{"formula": "orthorhombic Zn2Mg2STe3", "sg": "Pmm2, #25", "xc": "TASK", "computed electronic band gap [eV]": 2.52}
{"formula": "orthorhombic Zn4ScCa", "sg": "Pmmm, #47", "case": "(001)-plane biaxial strain: +2%", "xc": "LDA", "near-Fermi-level density of states (DOS, window half-width ≈ 0.2 eV) [states/eV per atom]": 0.604, "strain energy [meV atom⁻¹]": 5.793, "mean biaxial stress (tension positive) [GPa]": 2.646}
{"formula": "rhombohedral Ga7P3As2Sb2", "sg": "R3m, #160", "xc": "r²SCAN", "remark": "without LO-TO splitting", "top zone-centre optical mode [cm⁻¹]": 366}
{"formula": "hexagonal InCuTi", "sg": "P6_3mc, #186", "case": "with the lattice vectors of HfCuIn", "xc": "r²SCAN", "average nearest-neighbor distance [Å]": 2.663, "⟨d⟩ from the Ti site to its 14 NNs [Å]": 3.095}